When Ti on C's site in 4H-SiC [P63mc] (4H polytype, hexagonal (h) C site, charge +1, 1 unpaired electron, Ti relaxed off the site, like an interstitial beside a vacancy) is calculated with GGA-PBEsol (remark: from a small supercell, whose images affect the defect strongly), the distance from Ti to C (the 3rd to 4th nearest C among the neighbors of Ti and of its starting site) is 2.42 Å, the stretching force constant between Ti and C (the 3rd to 4th nearest C among the neighbors of Ti and of its starting site) is 2.0 eV/Å², the distance from Ti to Si (the 4th to 5th nearest Si among the neighbors of Ti and of its starting site) is 2.45 Å, the stretching force constant between Ti and Si (the 4th to 5th nearest Si among the neighbors of Ti and of its starting site) is 7.2 eV/Å², the distance from Ti to Si (the 6th nearest Si among the neighbors of Ti and of its starting site) is 3.14 Å and the stretching force constant between Ti and Si (the 6th nearest Si among the neighbors of Ti and of its starting site) is -1.3 eV/Å².